First-principles data

Q: What does r²SCAN give for LaAlSi (I41md)?
A: The atomic volume is 23.0 Å3/atom.

Q: What does r²SCAN+rVV10 give for the (010) facet of Cs2Ge2SiO7 (Cc)?
A: The IE (semilocal DFT) is 4.15 eV and the depth of the conduction band minimum below the vacuum level in semilocal DFT is 0.51 eV.

Task: estimate the HSEsol result for magnesium orthovanadate (Mg3V2O8) (Cmce).
Answer: calculated smallest direct gap 5.15 eV, density 3.60 g/cm3 and E_hull (compound itself excluded from the hull) -25 meV per atom
Experimentally, it has an optical gap of 3.85 eV (fundamental absorption boundary, optical absorption) and a density of 3.473 g/cm³ (orthorhombic, calculated from unit cell, X-ray).

Task: estimate the r²SCAN+rVV10 result for SrTaN2 (P21/m).
Answer: formation energy per atom -1.29 eV/atom